Calculated properties

We ran optB88-vdW//rev-vdW-DF2 on the reaction MoOCl3* → MoCl3* + O* on Mo(110) precovered with 14.3 Al per nm² (1.12 nm² cell) (remark: the same calculation in rev-vdW-DF2 missed its lab check on clean surfaces' barriers; it may split as it lands; further bonds break past the saddle) and found that its activation energy (E_a) relative to the adsorbed reactant state is 0.25 eV.